Simulation summary

crystal, case, method, remark, result
InGaZnO₄ in the amorphous phase, "O atom (neighbours Ga at 2.05 Å (which has 6 O), Zn at 2.05 Å (5 O), Ga at 2.09 Å (4 O), In at 2.15 Å (5 O); 2.85 Å from the defect) at an O vacancy (charge 0; the missing O was bonded to 2 Ga and 1 Zn; nearest metals Ga at 1.6 Å, Zn at 1.6 Å, Ga at 1.7 Å, Zn at 3.1 Å and In at 3.3 Å)", r²SCAN ΔSCF, not checked against measurements; a learned potential made the glass, O 1s binding energy relative to the average for oxygen in the defect-free film -0.21 eV
dehydrated amorphous SiO₂ surface exposing strained silicon atoms and bearing 1.4 free OH groups per square nanometer, "O atom (in C2H3O2; bonded to C, and to Si of the surface) of reacted acetic acid (split into C2H3O2 (on Si) and H (on O)), coverage 0.69 per nm²", PBEsol ΔSCF on r²SCAN+rVV10 geometries, "not checked against measurements; one small patch, and a learned potential made the glass; the surface is metastable, as it has a lower form; other products may be lower", O 1s XPS chemical shift referenced to the O atom bonded to C in the free AcOH molecule 0.91 eV